With r2SCAN, we obtain for a (001) slab of RbBeI3 (space group C2/m, No. 12) (6.0-Å-thick slab) a calculated smallest direct gap of 4.884 eV.